MnP-type IrSi (Pnma, no. 62), relaxed using the r2SCAN functional, b the shortest axis and c the longest; HSE06 + Boltzmann transport with a constant mean free path (remark: not checked against measurements; the lattice has imaginary phonons at 295 K in one or more functionals); transverse Lorentz-force magnetoresistance Δρ/ρ (mean over three axes, B × MFP = 100 T nm): 0.82 %; transverse Lorentz-force magnetoresistance Δρ/ρ (mean over three axes, B × MFP = 1000 T nm): 25 %; orbital magnetoresistance with field parallel to current (average of three axes, B times mean free path = 100 T nm): 0.30 %; orbital magnetoresistance with field parallel to current (average of three axes, B times mean free path = 1000 T nm): 9.5 %
LiPt (P-6m2), r2SCAN structure; LAK + Boltzmann transport with a constant mean free path (remark: not checked against measurements); transverse Lorentz-force magnetoresistance Δρ/ρ (mean over three axes, B × MFP = 100 T nm): 0.41 %; transverse Lorentz-force magnetoresistance Δρ/ρ (mean over three axes, B × MFP = 1000 T nm): 15 %; orbital magnetoresistance with field parallel to current (average of three axes, B times mean free path = 100 T nm): 0.010 %; orbital magnetoresistance with field parallel to current (average of three axes, B times mean free path = 1000 T nm): 0.34 %
Mg₂Ir₅SiB₂ (P4/mbm, no. 127), after r2SCAN structural relaxation; r2SCAN with spin–orbit coupling + Boltzmann transport with a constant mean free path (remark: not checked against measurements); transverse Lorentz-force magnetoresistance Δρ/ρ (mean over three axes, B × MFP = 100 T nm): 4.3 %; transverse Lorentz-force magnetoresistance Δρ/ρ (mean over three axes, B × MFP = 1000 T nm): 120 %; orbital magnetoresistance with field parallel to current (average of three axes, B times mean free path = 100 T nm): 2.1 %; orbital magnetoresistance with field parallel to current (average of three axes, B times mean free path = 1000 T nm): 33 %
Zr₃Cu₄Si₂ (P6̄2m, no. 189), after r2SCAN structural relaxation; HSE06 + Boltzmann transport with a constant mean free path (remark: not checked against measurements); transverse Lorentz-force magnetoresistance Δρ/ρ (mean over three axes, B × MFP = 100 T nm): 2.5 %; transverse Lorentz-force magnetoresistance Δρ/ρ (mean over three axes, B × MFP = 1000 T nm): 78 %; orbital magnetoresistance with field parallel to current (average of three axes, B times mean free path = 100 T nm): 0.89 %; orbital magnetoresistance with field parallel to current (average of three axes, B times mean free path = 1000 T nm): 13 %
ZrCu₄Ag (F4̄3m, no. 216), after r2SCAN structural relaxation; r2SCAN + Boltzmann transport with a constant mean free path (remark: not checked against measurements); transverse Lorentz-force magnetoresistance Δρ/ρ (mean over three axes, B × MFP = 100 T nm): 0.79 %; transverse Lorentz-force magnetoresistance Δρ/ρ (mean over three axes, B × MFP = 1000 T nm): 29 %; orbital magnetoresistance with field parallel to current (average of three axes, B times mean free path = 100 T nm): 0.47 %; orbital magnetoresistance with field parallel to current (average of three axes, B times mean free path = 1000 T nm): 10 %
K₂SrIn₇ (Cmcm, no. 63), r2SCAN-relaxed structure, a < b < c; LAK + Boltzmann transport with a constant mean free path (remark: not checked against measurements); transverse Lorentz-force magnetoresistance Δρ/ρ (mean over three axes, B × MFP = 100 T nm): 3.6 %; transverse Lorentz-force magnetoresistance Δρ/ρ (mean over three axes, B × MFP = 1000 T nm): 51 %; orbital magnetoresistance with field parallel to current (average of three axes, B times mean free path = 100 T nm): 1.6 %; orbital magnetoresistance with field parallel to current (average of three axes, B times mean free path = 1000 T nm): 15 %
La₂Cu₂In (P4/mbm, no. 127), after r2SCAN structural relaxation; r2SCAN + Boltzmann transport with a constant mean free path (remark: not checked against measurements); transverse Lorentz-force magnetoresistance Δρ/ρ (mean over three axes, B × MFP = 100 T nm): 3.1 %; transverse Lorentz-force magnetoresistance Δρ/ρ (mean over three axes, B × MFP = 1000 T nm): 56 %; orbital magnetoresistance with field parallel to current (average of three axes, B times mean free path = 100 T nm): 1.3 %; orbital magnetoresistance with field parallel to current (average of three axes, B times mean free path = 1000 T nm): 25 %
LuCoGe₂ (Cmcm, no. 63), r2SCAN cell and atomic positions, with b > c > a; r2SCAN with spin–orbit coupling + Boltzmann transport with a constant mean free path (remark: not checked against measurements); transverse Lorentz-force magnetoresistance Δρ/ρ (mean over three axes, B × MFP = 100 T nm): 1.3 %; transverse Lorentz-force magnetoresistance Δρ/ρ (mean over three axes, B × MFP = 1000 T nm): 38 %; orbital magnetoresistance with field parallel to current (average of three axes, B times mean free path = 100 T nm): 0.62 %; orbital magnetoresistance with field parallel to current (average of three axes, B times mean free path = 1000 T nm): 16 %
BaMg₂ (P6₃/mmc, no. 194), after r2SCAN structural relaxation; HSE06 + Boltzmann transport with a constant mean free path (remark: not checked against measurements); transverse Lorentz-force magnetoresistance Δρ/ρ (mean over three axes, B × MFP = 100 T nm): 2.9 %; transverse Lorentz-force magnetoresistance Δρ/ρ (mean over three axes, B × MFP = 1000 T nm): 79 %; orbital magnetoresistance with field parallel to current (average of three axes, B times mean free path = 100 T nm): 1.2 %; orbital magnetoresistance with field parallel to current (average of three axes, B times mean free path = 1000 T nm): 17 %
TiReSi (P6̄2m, no. 189), after r2SCAN structural relaxation; r2SCAN + Boltzmann transport with a constant mean free path (remark: not checked against measurements); transverse Lorentz-force magnetoresistance Δρ/ρ (mean over three axes, B × MFP = 100 T nm): 0.92 %; transverse Lorentz-force magnetoresistance Δρ/ρ (mean over three axes, B × MFP = 1000 T nm): 35 %; orbital magnetoresistance with field parallel to current (average of three axes, B times mean free path = 100 T nm): 0.58 %; orbital magnetoresistance with field parallel to current (average of three axes, B times mean free path = 1000 T nm): 14 %
Sc3SnC (Pm-3m), r2SCAN structure; r2SCAN + Boltzmann transport with a constant mean free path (remark: not checked against measurements); transverse Lorentz-force magnetoresistance Δρ/ρ (mean over three axes, B × MFP = 100 T nm): 0.27 %; transverse Lorentz-force magnetoresistance Δρ/ρ (mean over three axes, B × MFP = 1000 T nm): 13 %; orbital magnetoresistance with field parallel to current (average of three axes, B times mean free path = 100 T nm): 0.058 %; orbital magnetoresistance with field parallel to current (average of three axes, B times mean free path = 1000 T nm): 1.6 %
NbGe₂ (P6₂22, no. 180), after r2SCAN structural relaxation; r2SCAN + Boltzmann transport with a constant mean free path (remark: not checked against measurements); transverse Lorentz-force magnetoresistance Δρ/ρ (mean over three axes, B × MFP = 100 T nm): 1.3 %; transverse Lorentz-force magnetoresistance Δρ/ρ (mean over three axes, B × MFP = 1000 T nm): 40 %; orbital magnetoresistance with field parallel to current (average of three axes, B times mean free path = 100 T nm): 0.63 %; orbital magnetoresistance with field parallel to current (average of three axes, B times mean free path = 1000 T nm): 19 %
Lu2Pd2Pb (P4/mbm), r2SCAN structure; PBEsol + Boltzmann transport with a constant mean free path (remark: not checked against measurements); transverse Lorentz-force magnetoresistance Δρ/ρ (mean over three axes, B × MFP = 100 T nm): 1.6 %; transverse Lorentz-force magnetoresistance Δρ/ρ (mean over three axes, B × MFP = 1000 T nm): 38 %; orbital magnetoresistance with field parallel to current (average of three axes, B times mean free path = 100 T nm): 0.63 %; orbital magnetoresistance with field parallel to current (average of three axes, B times mean free path = 1000 T nm): 9.8 %
Pd₅Al₃ (Pbam, no. 55), r2SCAN-relaxed structure, c < a < b; PBEsol + Boltzmann transport with a constant mean free path (remark: not checked against measurements); transverse Lorentz-force magnetoresistance Δρ/ρ (mean over three axes, B × MFP = 100 T nm): 2.5 %; transverse Lorentz-force magnetoresistance Δρ/ρ (mean over three axes, B × MFP = 1000 T nm): 54 %; orbital magnetoresistance with field parallel to current (average of three axes, B times mean free path = 100 T nm): 1.7 %; orbital magnetoresistance with field parallel to current (average of three axes, B times mean free path = 1000 T nm): 25 %
SrIn₄ (I4/mmm, no. 139), after r2SCAN structural relaxation; HSE06 + Boltzmann transport with a constant mean free path (remark: not checked against measurements); transverse Lorentz-force magnetoresistance Δρ/ρ (mean over three axes, B × MFP = 100 T nm): 6.0 %; transverse Lorentz-force magnetoresistance Δρ/ρ (mean over three axes, B × MFP = 1000 T nm): 93 %; orbital magnetoresistance with field parallel to current (average of three axes, B times mean free path = 100 T nm): 3.2 %; orbital magnetoresistance with field parallel to current (average of three axes, B times mean free path = 1000 T nm): 36 %
Ru₃Al₂B₂ (Cmmm, no. 65), r2SCAN-relaxed structure, c < a < b; r2SCAN with spin–orbit coupling + Boltzmann transport with a constant mean free path (remark: not checked against measurements); transverse Lorentz-force magnetoresistance Δρ/ρ (mean over three axes, B × MFP = 100 T nm): 0.77 %; transverse Lorentz-force magnetoresistance Δρ/ρ (mean over three axes, B × MFP = 1000 T nm): 34 %; orbital magnetoresistance with field parallel to current (average of three axes, B times mean free path = 100 T nm): 0.21 %; orbital magnetoresistance with field parallel to current (average of three axes, B times mean free path = 1000 T nm): 6.9 %